{"compound": "CGeN2", "space_group": "P63/mmc, No. 194", "method": "r2SCAN+rVV10", "theoretical band gap [eV]": 0.29}
{"compound": "AlMg2Y3", "space_group": "P-3m1, No. 164", "system": "in the unit cell of Mg2Y3In", "method": "MS2", "theoretical band gap [eV]": 0.00}
{"compound": "HfTaW2", "space_group": "Fm-3m, No. 225", "method": "vdW-DF2", "theoretical band gap [eV]": 0.00}
{"compound": "O4Sr2Ta", "space_group": "I4/mmm, No. 139", "system": "ε_[100] = +3%, uniaxial", "method": "HSE06 hybrid DFT", "theoretical band gap [eV]": 0.00}
{"compound": "GaGeKO4", "space_group": "I-4, No. 82", "system": "ε_[110] = -3%, uniaxial", "method": "HSE06 hybrid DFT", "theoretical band gap [eV]": 3.85}
{"compound": "WGe2", "space_group": "I4/mmm", "system": "+2.4% biaxial strain in the (001) plane", "method": "LAK", "theoretical band gap [eV]": 0.00}
{"compound": "AgCu6Ni", "space_group": "Pmm2, No. 25", "system": "biaxially strained by +2% in the (010) plane, cell otherwise fixed", "method": "HSE06 hybrid DFT", "theoretical band gap [eV]": 0.00}
{"compound": "BaSrCd4O6", "space_group": "C2/m", "method": "GW (G₀W₀@HSE06)", "theoretical band gap [eV]": 2.26}